DFT results

Ag diffusion in bulk hcp Ru | DFT-r2SCAN (remark: this method missed its lab check) | migration barrier of the pair of substitutional Ag and a vacancy on Ru sites 2.36 eV